Calculated properties

alpha-aluminium oxide [R-3c, #167], N interstitial defect (N_i), charge 0, spin 1/2, about C1 symmetry, nucleus: Al with 5 O at 1.83 to 2.08 Å and 1 N at 1.92 Å, 1.92 Å from the atom with the most spin / DFT-HSE06 / quadrupole coupling constant C_Q(²⁷Al): -9.29 MHz / η: 0.55 / local spin population from Voronoi analysis: -0.002 electrons / s-projected spin magnetization within the atom's PAW sphere: -0.002 electrons / net p-electron spin within the atom's projector augmented-wave sphere: -0.003 electrons